Ba4Mg3 (No. 139)
functional: DFT-r2SCAN
unit cell dimension a: 4.267 Å
lattice parameter c: 35.31 Å